Relaxed structures from a DFT study of As on In's site at the In core of the 90° Shockley partial in InP (F-43m)

They can include metastable forms and reference structures, such as a clean host or a free molecule. Learned potentials proposed many of the starting structures, and made any amorphous part.

The defect in the dipole's cell (AsIn287P288, charge +1, net moment 1 μB), relaxed in r2SCAN:
576
Lattice="20.4103 -20.5032 0.021 22.9027 20.5032 -0.0398 0 0 16.707" pbc="T T T"
In 23.605 -16.644 0.015
P 11.417 -10.66 0.016
In 21.09 -9.82 0.006
P 21.139 -7.261 0.006
P 28.304 -7.266 0.005
In 23.55 -6.403 0.004
In 30.703 -6.431 0.026
P 30.781 -3.865 0.01
P 37.694 -3.926 -0.004
P 23.697 -3.842 -0.001
In 18.934 -2.983 0
In 26.103 -2.96 -0.008
P 36.876 2.941 -0.012
P 7.947 3.009 0.024
P 22.073 2.99 -0.008
P 15.013 3.108 0.003
In 17.39 3.907 0.006
In 24.49 3.869 -0.012
P 17.446 6.45 0.01
P 24.601 6.425 -0.006
P 31.883 6.365 0.035
In 12.668 7.265 -0.011
In 19.839 7.289 -0.002
In 27.021 7.273 -0.003
In 34.306 7.258 -0.011
P 12.653 9.802 -0.007
P 19.847 9.84 0.003
P 27.056 9.836 -0.011
In 15.048 10.634 0.037
In 22.243 10.702 -0.012
In 29.474 10.694 -0.001
P 22.192 13.261 -0.021
P 29.443 13.262 -0.024
In 17.394 14.03 -0.005
In 24.596 14.116 -0.029
In 8.194 0.454 0.062
In 31.865 3.785 0.11
P 15.008 13.181 0.09
In 14.553 0.596 0.208
In 33.183 -3.085 0.287
P 33.93 -0.613 0.898
In 12.071 0.61 1.485
P 36.003 -0.625 1.737
P 12.759 -3.718 1.931
In 12.675 -6.299 2.027
P 30.048 -0.496 2.007
In 25.385 0.446 1.993
In 40.863 0.452 2.018
P 11.434 3.047 2.038
P 20.844 16.649 2.049
In 23.231 17.517 2.037
P 22.868 20.067 2.007
P 17.625 -17.504 2.082
In 20.034 -16.645 2.088
P 19.914 -14.092 2.09
P 27.083 -14.048 2.083
In 15.029 -13.261 2.094
In 22.319 -13.236 2.094
P 15.037 -10.681 2.09
P 22.288 -10.681 2.091
P 29.45 -10.668 2.087
In 31.862 -9.892 2.096
In 10.213 -9.754 2.106
In 17.465 -9.821 2.095
In 24.689 -9.828 2.093
P 31.846 -7.356 2.097
P 17.519 -7.254 2.1
P 24.724 -7.273 2.09
P 10.229 -7.163 2.087
In 19.947 -6.403 2.096
In 27.122 -6.422 2.089
P 27.227 -3.864 2.079
P 5.223 -3.813 2.094
P 20.1 -3.842 2.101
In 36.514 -3.137 2.099
In 22.527 -2.972 2.085
In 29.623 -3.038 2.095
In 7.645 -2.92 2.127
In 15.289 -2.926 2.061
P 15.908 -0.439 2.126
P 22.943 -0.43 2.061
In 4.775 0.444 2.112
In 18.283 0.429 2.113
P 4.386 2.986 2.071
P 18.513 2.985 2.092
P 25.708 2.994 2.063
In 35.542 3.726 2.076
In 28.162 3.828 2.071
In 6.741 3.916 2.077
In 20.906 3.857 2.088
In 13.797 3.952 2.064
P 35.507 6.324 2.064
P 21.008 6.414 2.088
P 28.243 6.396 2.078
P 13.848 6.483 2.093
In 30.676 7.245 2.127
In 9.064 7.299 2.052
In 16.254 7.271 2.1
In 23.408 7.284 2.085
P 16.25 9.815 2.119
P 23.438 9.844 2.08
P 30.705 9.829 2.088
In 18.641 10.668 2.094
In 25.848 10.702 2.078
P 18.59 13.22 2.092
P 25.812 13.264 2.065
In 20.976 14.092 2.071
In 28.227 14.128 2.07
In 34.227 -6.534 2.224
P 7.222 -0.381 2.237
P 33.032 2.888 2.248
P 34.166 -3.997 2.409
In 32.35 0.419 2.649
P 12.323 -0.42 3.862
P 39.57 -0.433 4.034
In 28.826 0.43 4.04
In 37.087 0.432 3.982
P 13.861 -7.18 4.149
In 11.642 -2.886 4.086
P 3.529 -0.449 4.143
P 26.441 -0.44 4.133
In 1.126 0.437 4.133
P 14.929 2.974 4.131
P 36.849 2.975 4.144
In 39.288 3.844 4.124
In 10.265 3.949 4.132
P 10.26 6.487 4.131
P 29.509 13.316 4.15
P 24.435 16.649 4.132
In 19.639 17.53 4.125
P 21.222 -17.517 4.177
In 23.618 -16.655 4.187
P 16.277 -14.099 4.176
P 23.505 -14.103 4.183
In 18.698 -13.244 4.177
In 25.897 -13.246 4.192
P 11.418 -10.671 4.186
P 18.679 -10.684 4.178
P 25.856 -10.698 4.186
In 28.25 -9.865 4.18
In 13.833 -9.765 4.169
In 21.094 -9.829 4.182
P 21.142 -7.272 4.18
P 28.249 -7.326 4.181
In 30.662 -6.589 4.191
In 16.313 -6.363 4.183
In 23.551 -6.414 4.181
In 9.029 -6.238 4.184
P 30.642 -4.067 4.168
P 23.689 -3.855 4.173
P 37.705 -3.9 4.2
P 16.433 -3.8 4.193
P 9.065 -3.63 4.182
In 3.935 -2.992 4.172
In 18.902 -2.964 4.183
In 26.092 -2.988 4.166
P 19.359 -0.432 4.242
In 14.719 0.402 4.204
In 21.792 0.436 4.182
P 29.355 2.95 4.183
P 22.089 2.987 4.17
P 7.878 3.105 4.163
In 17.318 3.835 4.17
In 24.506 3.858 4.157
P 17.412 6.393 4.186
P 24.617 6.421 4.165
P 31.878 6.357 4.238
In 34.307 7.243 4.158
In 12.658 7.296 4.179
In 19.807 7.252 4.176
In 27.035 7.283 4.164
P 12.644 9.833 4.181
P 19.829 9.808 4.178
P 27.08 9.852 4.161
In 15.054 10.619 4.215
In 22.224 10.679 4.169
In 29.501 10.734 4.169
P 22.174 13.237 4.16
In 17.396 14.047 4.186
In 24.575 14.094 4.151
In 31.848 3.777 4.33
P 15.028 13.158 4.265
In 8.362 0.587 4.366
In 32.927 -3.121 4.488
P 32.251 -0.633 5.127
In 10.84 0.589 5.65
P 30.173 -0.631 5.95
P 36.123 -0.498 6.128
In 40.806 0.436 6.132
P 5.197 -3.85 6.248
In 29.584 -3.126 6.242
In 7.607 -2.928 6.244
P 11.435 3.033 6.185
In 13.825 3.86 6.23
In 28.128 3.857 6.245
P 13.837 6.415 6.246
P 35.555 6.41 6.248
In 9.065 7.283 6.229
In 25.843 10.681 6.248
P 25.8 13.241 6.237
In 20.97 14.093 6.245
In 28.213 14.1 6.231
P 20.829 16.652 6.219
In 23.216 17.521 6.216
P 22.833 20.07 6.167
P 17.596 -17.514 6.257
In 20.012 -16.657 6.263
P 19.903 -14.1 6.27
P 27.086 -14.072 6.29
In 15.07 -13.217 6.264
In 22.312 -13.249 6.275
P 22.279 -10.693 6.274
P 29.45 -10.677 6.268
P 15.052 -10.649 6.254
In 31.855 -9.874 6.293
In 10.216 -9.764 6.275
In 17.479 -9.811 6.263
In 24.684 -9.849 6.283
P 17.53 -7.251 6.258
P 24.712 -7.292 6.276
P 31.845 -7.335 6.303
P 10.23 -7.175 6.27
In 27.109 -6.453 6.274
In 19.955 -6.402 6.265
In 12.67 -6.299 6.26
P 27.191 -3.899 6.267
P 20.106 -3.846 6.26
P 12.741 -3.715 6.266
In 22.531 -2.979 6.262
In 36.507 -3.046 6.272
In 15.248 -2.913 6.303
P 6.978 -0.442 6.278
P 22.945 -0.439 6.272
In 4.612 0.423 6.267
In 18.118 0.434 6.316
In 25.353 0.46 6.251
P 4.378 2.98 6.255
P 18.485 2.978 6.263
P 25.689 3.004 6.257
In 20.892 3.841 6.254
In 35.636 3.849 6.273
In 6.748 3.885 6.275
P 21 6.401 6.262
P 28.232 6.417 6.261
In 16.233 7.248 6.275
In 23.404 7.267 6.252
In 30.662 7.269 6.303
P 16.242 9.796 6.301
P 23.433 9.827 6.254
P 30.7 9.843 6.265
In 18.635 10.649 6.267
P 18.591 13.2 6.265
In 34.237 -6.527 6.369
P 15.654 -0.376 6.428
P 33.217 2.944 6.428
P 34.191 -3.983 6.484
In 33.844 0.467 6.818
P 10.552 -0.443 8.02
In 29.126 0.438 8.193
In 37.356 0.406 8.164
P 13.892 -7.22 8.329
P 37.691 -3.929 8.349
P 8.848 -3.806 8.35
P 16.485 -3.839 8.348
In 3.954 -2.987 8.34
In 26.102 -2.961 8.347
In 11.27 -2.905 8.253
P 39.742 -0.452 8.269
P 26.64 -0.432 8.264
In 1.079 0.428 8.329
In 21.754 0.439 8.34
P 36.873 2.939 8.342
P 7.945 2.952 8.324
P 22.069 2.987 8.349
P 29.39 2.979 8.311
P 14.999 3.103 8.344
In 10.289 3.904 8.27
In 24.487 3.865 8.343
In 39.286 3.857 8.319
P 10.255 6.444 8.306
P 24.598 6.42 8.348
In 12.658 7.253 8.329
In 34.306 7.256 8.342
P 12.648 9.792 8.344
P 27.053 9.828 8.344
In 22.235 10.692 8.343
P 22.179 13.249 8.335
P 29.439 13.249 8.329
In 17.391 14.026 8.349
In 24.582 14.101 8.325
P 24.446 16.657 8.304
In 19.636 17.495 8.316
P 21.213 -17.52 8.353
In 23.609 -16.658 8.357
P 16.277 -14.087 8.357
P 23.512 -14.103 8.365
In 25.913 -13.254 8.389
In 18.696 -13.234 8.358
P 11.417 -10.662 8.369
P 18.674 -10.673 8.357
P 25.883 -10.696 8.373
In 13.842 -9.792 8.351
In 21.088 -9.82 8.359
In 28.276 -9.83 8.357
P 21.138 -7.261 8.359
P 28.303 -7.275 8.362
In 8.947 -6.363 8.359
In 16.335 -6.393 8.352
In 23.549 -6.403 8.36
In 30.702 -6.436 8.381
P 30.781 -3.869 8.365
P 23.697 -3.842 8.354
In 18.931 -2.984 8.355
P 3.495 -0.454 8.368
P 19.343 -0.448 8.364
In 8.157 0.376 8.367
In 17.377 3.9 8.355
P 17.44 6.443 8.363
P 31.882 6.365 8.389
In 19.832 7.281 8.352
In 27.019 7.267 8.352
P 19.84 9.832 8.358
In 15.043 10.628 8.388
In 29.471 10.686 8.355
P 15.005 13.176 8.443
In 31.865 3.785 8.464
In 33.183 -3.087 8.641
In 14.54 0.592 8.558
P 33.931 -0.615 9.251
In 12.028 0.612 9.788
P 36.004 -0.629 10.092
P 12.751 -3.699 10.285
In 25.385 0.447 10.347
P 17.618 -17.505 10.437
In 20.026 -16.643 10.44
P 19.908 -14.091 10.444
In 15.027 -13.261 10.447
In 22.311 -13.235 10.442
P 15.035 -10.682 10.443
P 22.285 -10.681 10.444
P 29.445 -10.701 10.44
In 31.855 -9.908 10.447
In 17.463 -9.821 10.448
In 24.688 -9.832 10.448
P 24.724 -7.276 10.445
P 10.234 -7.17 10.443
In 19.945 -6.403 10.449
In 27.121 -6.425 10.443
In 12.674 -6.285 10.385
P 27.228 -3.866 10.432
P 5.216 -3.81 10.442
In 22.526 -2.97 10.438
In 29.623 -3.04 10.448
In 15.283 -2.931 10.415
P 30.049 -0.498 10.359
P 22.943 -0.429 10.417
In 4.724 0.414 10.428
In 40.839 0.45 10.384
P 4.375 2.961 10.425
P 18.501 2.981 10.444
P 25.708 2.994 10.418
P 11.43 3.052 10.359
In 35.541 3.725 10.429
In 6.772 3.764 10.416
In 28.162 3.828 10.426
In 20.897 3.853 10.442
In 13.796 3.955 10.404
P 35.506 6.323 10.418
P 21.004 6.41 10.442
P 28.243 6.396 10.434
P 13.841 6.483 10.44
In 9.06 7.262 10.39
In 23.405 7.281 10.438
P 23.437 9.841 10.434
P 30.706 9.829 10.445
In 18.637 10.664 10.448
In 25.847 10.7 10.43
P 18.585 13.216 10.447
P 25.811 13.262 10.417
In 20.97 14.087 10.426
In 28.226 14.131 10.417
P 20.836 16.643 10.406
In 23.222 17.512 10.392
P 22.834 20.058 10.385
P 27.107 -14.167 10.467
In 10.216 -9.759 10.462
P 31.842 -7.37 10.45
P 17.518 -7.255 10.453
P 20.1 -3.843 10.454
In 36.512 -3.142 10.453
In 7.631 -2.89 10.46
P 15.862 -0.436 10.504
In 18.248 0.426 10.48
In 30.676 7.245 10.482
In 16.249 7.268 10.452
P 16.245 9.811 10.472
In 34.222 -6.542 10.577
P 7.173 -0.358 10.583
P 33.032 2.887 10.601
P 34.164 -4.003 10.762
In 32.351 0.418 11.002
P 12.185 -0.368 12.228
In 37.08 0.43 12.341
In 11.633 -2.87 12.438
P 39.561 -0.436 12.404
In 28.829 0.43 12.391
P 21.222 -17.514 12.528
In 23.612 -16.64 12.522
P 16.273 -14.1 12.53
P 23.502 -14.095 12.532
In 25.904 -13.268 12.528
In 18.693 -13.243 12.531
P 11.42 -10.673 12.542
P 18.676 -10.684 12.531
P 25.86 -10.718 12.533
In 28.251 -9.875 12.528
In 13.834 -9.764 12.522
In 21.089 -9.829 12.532
P 21.141 -7.271 12.531
P 28.249 -7.335 12.532
P 13.863 -7.177 12.501
In 30.66 -6.594 12.544
In 16.315 -6.365 12.538
In 23.548 -6.408 12.529
In 9.03 -6.244 12.531
P 30.641 -4.071 12.521
P 23.689 -3.851 12.524
P 16.434 -3.801 12.546
P 9.072 -3.628 12.499
In 3.937 -2.988 12.521
In 18.903 -2.966 12.537
In 26.092 -2.986 12.518
P 3.523 -0.448 12.497
P 26.444 -0.439 12.485
In 1.118 0.44 12.49
In 21.787 0.437 12.534
P 29.356 2.95 12.536
P 14.914 2.979 12.482
P 22.086 2.988 12.523
P 36.846 2.973 12.499
In 17.313 3.832 12.524
In 39.284 3.843 12.479
In 10.309 3.918 12.469
In 24.504 3.86 12.51
P 17.407 6.391 12.539
P 24.617 6.423 12.519
P 10.244 6.453 12.485
In 34.308 7.242 12.513
In 12.649 7.277 12.529
In 19.805 7.251 12.529
In 27.035 7.287 12.518
P 12.634 9.816 12.534
P 19.83 9.807 12.532
P 27.081 9.858 12.514
In 22.225 10.68 12.523
In 29.501 10.74 12.523
P 22.177 13.238 12.514
P 29.509 13.326 12.502
In 17.391 14.042 12.541
In 24.578 14.096 12.503
P 24.439 16.652 12.486
In 19.635 17.527 12.482
P 37.701 -3.904 12.555
P 19.352 -0.433 12.595
In 14.636 0.415 12.561
P 7.931 2.938 12.603
P 31.879 6.357 12.593
In 15.046 10.61 12.568
P 15.023 13.15 12.619
In 31.849 3.777 12.684
In 32.926 -3.124 12.842
As 8.428 0.645 12.838
P 32.251 -0.635 13.479
In 10.941 0.66 14.173
P 30.173 -0.631 14.302
In 7.669 -2.885 14.546
P 36.119 -0.499 14.487
P 7.118 -0.293 14.542
In 40.815 0.437 14.493
P 22.85 20.076 14.535
P 17.598 -17.513 14.61
In 20.014 -16.655 14.615
P 19.899 -14.099 14.622
P 27.097 -14.089 14.626
In 15.07 -13.218 14.619
In 22.305 -13.244 14.624
P 15.053 -10.651 14.607
P 22.277 -10.689 14.623
P 29.451 -10.682 14.619
In 31.856 -9.876 14.648
In 10.217 -9.761 14.629
In 17.48 -9.812 14.618
In 24.679 -9.838 14.616
P 17.532 -7.253 14.611
P 24.71 -7.284 14.62
P 10.232 -7.169 14.621
In 27.109 -6.452 14.622
In 19.957 -6.403 14.619
In 12.674 -6.297 14.61
P 27.191 -3.898 14.618
P 5.244 -3.783 14.6
P 20.108 -3.848 14.613
P 12.743 -3.707 14.61
In 29.583 -3.126 14.593
In 22.532 -2.978 14.615
In 36.505 -3.047 14.627
P 22.951 -0.439 14.618
In 4.656 0.482 14.554
In 25.357 0.462 14.601
P 4.375 3.018 14.601
P 18.483 2.98 14.615
P 25.69 3.006 14.609
P 11.447 3.102 14.575
In 20.893 3.844 14.607
In 35.635 3.849 14.629
In 13.865 3.882 14.597
In 28.129 3.859 14.597
P 13.839 6.429 14.605
P 21.005 6.406 14.614
P 28.233 6.42 14.614
P 35.555 6.41 14.603
In 9.073 7.279 14.588
In 16.239 7.256 14.63
In 23.409 7.277 14.605
P 23.444 9.841 14.607
P 30.702 9.848 14.618
In 18.638 10.653 14.619
In 25.856 10.704 14.602
P 18.595 13.204 14.618
P 25.825 13.272 14.589
In 20.974 14.098 14.598
In 28.24 14.145 14.585
P 20.836 16.657 14.573
In 23.223 17.527 14.57
P 31.845 -7.337 14.656
In 34.236 -6.528 14.723
In 15.254 -2.91 14.655
In 18.105 0.436 14.662
In 6.755 3.872 14.678
In 30.664 7.272 14.657
P 16.244 9.802 14.654
P 34.19 -3.985 14.839
P 15.631 -0.368 14.765
P 33.217 2.944 14.782
In 33.84 0.467 15.173
P 10.555 -0.453 16.434
In 29.127 0.438 16.545
In 37.357 0.408 16.518
In 11.287 -2.934 16.614
P 39.744 -0.451 16.624
P 26.64 -0.432 16.616
P 21.219 -17.52 16.701
P 16.279 -14.087 16.711
P 23.511 -14.091 16.71
In 18.698 -13.233 16.714
In 25.9 -13.213 16.704
P 18.676 -10.673 16.712
P 25.879 -10.664 16.705
In 13.843 -9.795 16.702
In 28.278 -9.819 16.706
P 13.895 -7.223 16.677
In 8.949 -6.351 16.705
In 16.337 -6.393 16.704
P 8.848 -3.782 16.689
P 16.487 -3.839 16.699
In 3.977 -2.965 16.7
P 3.61 -0.416 16.697
P 19.354 -0.448 16.698
In 1.151 0.432 16.67
In 21.763 0.441 16.685
P 29.39 2.979 16.664
In 10.3 3.94 16.682
In 39.29 3.858 16.673
P 10.26 6.472 16.676
P 24.469 16.676 16.655
In 19.639 17.497 16.669
